Computed values

crystal & space group & system & functional & energy difference ΔE with respect to the Cm arrangement having 39% dissimilar-atom pairs [meV atom⁻¹] \\
\hline
Ge2SeTe & Cm & Cm order with 50% unlike pairs & PET-OMat-S (machine-learned potential) & -4.868 \\